When MgGeSn2O6 (R3) is calculated with PBE, the hole mass (harmonic mean over directions) is 1.990 m_e.
We ran SevenNet-0 (machine-learned potential) on In2Cu (R3m) and found that its volume is 21.2 Å³ per atom.
We ran GLLB-SC on ScGe2SbTe5 (P3m1) (+1% equibiaxial strain in (0001), other strain components zero) and found that its calculated smallest direct gap is 0.761 eV.
We ran PBEsol on ZnGa3 (Pm-3m) and found that its formation energy is 0.04 eV per atom.